Computed values

formula  symmetry  system  functional  remark  result
AlBN2  R3m  at 5 GPa  PET-MAD-S 1.6 (machine-learned potential)  -  isotropic average of the lattice thermal conductivity tensor at 300 K 64.06 W m⁻¹ K⁻¹; κL perpendicular to c at 300 K 71.70 W m⁻¹ K⁻¹; c-axis lattice thermal conductivity at 300 K 48.78 W m⁻¹ K⁻¹; average κL at 300 K (isotopically pure) 65.41 W m⁻¹ K⁻¹
NiCd2Zn3O6  R3, No. 146  -  HSE06  -  total magnetic moment per atom 0.17 μB per atom
Rb2InBiIBr5  P1, No. 1  with the lattice vectors of K2InBiIBr5  GGA-PBEsol  -  lowest Γ-point phonon frequency excluding acoustic modes (imaginary reported as negative) 27.95 1/cm
MgCdZnO3  P3m1, No. 156  -1.5% biaxial strain parallel to (0001), zero out-of-plane strain  r²SCAN  -  strain energy 5.278 meV per atom; mean in-plane stress (negative in compression) -4.184 GPa
ScZnAlO4  R3m, No. 160  ε_[0001] = -2.4%, uniaxial  GGA-PBEsol  without LO-TO splitting  highest Γ-point phonon frequency 732 1/cm
TiIrRhCu  Pmmm, No. 47  -  GGA-PBEsol  -  electrical resistivity at 300 K 26.3 μΩ·cm
Ta2MoN3  R32, No. 155  ε_[0001] = +1%, uniaxial  vdW-DF3-opt1  -  average volume per atom 10.6 A^3/atom
Ni4GaGe3  Im-3m  -  optB86b-vdW  -  formation energy per atom -0.16 eV atom⁻¹
LuTiNO2  I212121  -  GGA-PBEsol  -  highest zone-center phonon frequency of the computed cell 868.6 1/cm
In2Al5As4P3  R3m, No. 160  +1% (0001) biaxial strain  PET-OMAD-S (machine-learned potential)  -  strain energy 2.096 meV per atom; mean in-plane stress (negative in compression) 1.418 GPa
Ta6AlSn  Pm-3, No. 200  -  LDA  -  calculated band gap 0.00 eV
Hg2Ga2Se3Te  R3m  -  HSE06+D3(BJ)  -  formation energy per atom -0.22 eV atom⁻¹
Ba3W2O9  R-3m, No. 166  -  DD-RSH-CAM  -  calculated band gap 5.37 eV
RaSrSTe  R3m  +2% uniaxial strain along [0001]  PET-MAD-S 1.6 (machine-learned potential)  -  strain energy 1.332 meV per atom; stress along the uniaxial loading direction (positive for tension) 0.602 GPa
Ba3Sr  P-6m2, No. 187  -  r²SCAN  -  formation energy per atom 0.03 eV atom⁻¹
SrSn4Se5  Immm  -  PET-OMAD-S (machine-learned potential)  -  average volume per atom 27.2 A^3/atom
Pd3Cu2Ag  P-3m1, No. 164  -  HISS  -  average volume per atom 14.5 A^3/atom
Mg2Cd2SeTe3  Fmm2, No. 42  -  GGA-PBEsol  -  n∞ (orientational average) 2.607
rock-salt MgO  -  +1.2% (110) biaxial strain  rigid-ion Morse (force field)  -  strain energy 2.844 meV per atom; mean in-plane stress (negative in compression) 3.924 GPa
InAl3PSb3  R3m, No. 160  -  PBEsol+D3(BJ)  -  average volume per atom 27.4 A^3/atom
SrIn2O4  Pnma, No. 62  -  r²SCAN  -  formation energy per atom -2.24 eV atom⁻¹
La3CuSnSe7  P63, No. 173  -  PET-MAD-S 1.6+D3(BJ) (machine-learned potential)  -  lowest Γ-point phonon frequency excluding acoustic modes (imaginary reported as negative) 26.62 1/cm
BiTeS2  C2, No. 5  -  rVV10  -  formation energy per atom -0.24 eV atom⁻¹
LaAuSi  Pmmm, No. 47  -  HSE06  -  D(E) averaged from about 0.2 eV below to about 0.2 eV above EF 0.336 states/eV per atom